First-principles data

Ba4Ga8PSe15 [P2]
functional: HISS
remark: doubtful
computed widest gap near the Fermi level: 1.413 eV

Ba3Hf2O7 [I4/mmm]
functional: DD-PBE0
computed widest gap near the Fermi level: 5.647 eV
computed gap between filled and empty levels: 5.647 eV

Ge3Si7Sn2 [Cm], As_Ge defect (next to 2 Ge and 2 Si), 1-in-9 replacement
functional: r²SCAN
computed widest gap near the Fermi level: 0.217 eV
computed gap between filled and empty levels: 0.000 eV

Cd2HgMg3Te6 [Cm], neutral Hg_Te defect (site 5 of 6), cell size N_atoms = 36
functional: GW (G0W0@r²SCAN)
computed widest gap near the Fermi level: 1.850 eV
computed gap between filled and empty levels: 1.850 eV

Ca2Ga2O5 [Ima2], Pb substituting for Ca, 1 in 8
functional: vdW-DF2
computed widest gap near the Fermi level: 2.334 eV
computed gap between filled and empty levels: 2.334 eV

H2MnO7P2 [C2/c], Cr_Mn defect, 1-in-4 replacement
functional: HISS
computed widest gap near the Fermi level: 5.876 eV
computed gap between filled and empty levels: 5.876 eV
net spin moment of the cell: 19 μB
largest spin moment on one atom: 4.429 μB

AgBrO2Sr2 [R-3m]
functional: LDA
computed widest gap near the Fermi level: 2.689 eV
computed gap between filled and empty levels: 2.689 eV

GeIrMnTi [F-43m], neutral V_Ti defect, cell size N_atoms = 32
functional: HSE06
computed widest gap near the Fermi level: 0.658 eV
computed gap between filled and empty levels: 0.658 eV

Al2As3B [Imm2], P_As defect (next to 2 Al and 2 B), 1-in-27 replacement
functional: HSE06
computed widest gap near the Fermi level: 1.584 eV
computed gap between filled and empty levels: 1.584 eV

Pb4S3Se3Sn2 [P1], Ge_Pb defect (site 4 of 4), 1-in-8 replacement
functional: HSE06
computed widest gap near the Fermi level: 0.426 eV
computed gap between filled and empty levels: 0.426 eV

Pb6SSe3Te2 [Pmm2], Bi_Pb defect (site 1 of 6), 1-in-24 replacement
functional: HSE06
computed widest gap near the Fermi level: 0.690 eV
computed gap between filled and empty levels: 0.000 eV

Al2As8Ga5In [R3m], neutral In_Ga defect (site 3 of 5), cell size N_atoms = 48
functional: HSE06
computed widest gap near the Fermi level: 1.064 eV
computed gap between filled and empty levels: 1.064 eV